First-principles data

* CrYS3 in R3c, No. 161: r²SCAN current spin polarization along the optimal direction 0.00 %, maximum altermagnetic splitting ΔE_max 0.00 eV, average altermagnetic spin splitting 0.000 eV, energy by which the lowest altermagnetic ordering is favored over its best non-AM competitor -9.5 meV per magnetic atom
* FeGeAs in Pmn2_1, No. 31: r²SCAN (remark: not an altermagnet) current spin polarization along the optimal direction 0.00 %, maximum altermagnetic splitting ΔE_max 0.00 eV, average altermagnetic spin splitting 0.000 eV
* Cu2Ni5O8 in I4/m: r²SCAN+U (remark: not an altermagnet) current spin polarization along the optimal direction 0.00 %, maximum altermagnetic splitting ΔE_max 0.00 eV, average altermagnetic spin splitting 0.000 eV
* CoLi2O3 in Fddd, No. 70: r²SCAN+U (remark: not an altermagnet) current spin polarization along the optimal direction 0.00 %, maximum altermagnetic splitting ΔE_max 0.00 eV, average altermagnetic spin splitting 0.000 eV
* Ga4NiCo2 in I4/mmm, No. 139: r²SCAN (remark: not an altermagnet) current spin polarization along the optimal direction 0.00 %, maximum altermagnetic splitting ΔE_max 0.00 eV, average altermagnetic spin splitting 0.000 eV
* AlCo2Mn5 in P4/nmm, No. 129: r²SCAN (remark: not an altermagnet) current spin polarization along the optimal direction 0.00 %, maximum altermagnetic splitting ΔE_max 0.00 eV, average altermagnetic spin splitting 0.000 eV
* molybdenum(IV) oxybromide in C2/m, No. 12: r²SCAN+U+rVV10 current spin polarization along the optimal direction 0.00 %, maximum altermagnetic splitting ΔE_max 0.00 eV, average altermagnetic spin splitting 0.000 eV
* Cu2LaO4 in C2/c, No. 15: r²SCAN+U (remark: not an altermagnet, but too close in energy to one to be ranked) current spin polarization along the optimal direction 0.00 %, maximum altermagnetic splitting ΔE_max 0.00 eV, average altermagnetic spin splitting 0.000 eV
* BaRu2O7 in Ama2: r²SCAN (remark: not an altermagnet) current spin polarization along the optimal direction 0.00 %, maximum altermagnetic splitting ΔE_max 0.00 eV, average altermagnetic spin splitting 0.000 eV
* MoBO3 in R-3c, No. 167: r²SCAN (remark: not an altermagnet) current spin polarization along the optimal direction 0.00 %, maximum altermagnetic splitting ΔE_max 0.00 eV, average altermagnetic spin splitting 0.000 eV
* Mn2O5P in C2/c, No. 15: r²SCAN+U (remark: not an altermagnet, but too close in energy to one to be ranked) current spin polarization along the optimal direction 0.00 %, maximum altermagnetic splitting ΔE_max 0.00 eV, average altermagnetic spin splitting 0.000 eV
* CuCaO2 in P4/mmm, No. 123: r²SCAN current spin polarization along the optimal direction 0.00 %, maximum altermagnetic splitting ΔE_max 0.00 eV, average altermagnetic spin splitting 0.000 eV
* Mo2TaO6 in P-42_1m, No. 113: r²SCAN+U (remark: not an altermagnet) current spin polarization along the optimal direction 0.00 %, maximum altermagnetic splitting ΔE_max 0.00 eV, average altermagnetic spin splitting 0.000 eV
* VInO3 in R3c, No. 161: r²SCAN+U (remark: not an altermagnet) current spin polarization along the optimal direction 0.00 %, maximum altermagnetic splitting ΔE_max 0.00 eV, average altermagnetic spin splitting 0.000 eV
* MgTi14O25 in P1: r²SCAN+U (remark: not an altermagnet, but too close in energy to one to be ranked) current spin polarization along the optimal direction 0.00 %, maximum altermagnetic splitting ΔE_max 0.00 eV, average altermagnetic spin splitting 0.000 eV
* Al5Fe4 in P4/m, No. 83: r²SCAN (remark: not an altermagnet) current spin polarization along the optimal direction 0.00 %, maximum altermagnetic splitting ΔE_max 0.00 eV, average altermagnetic spin splitting 0.000 eV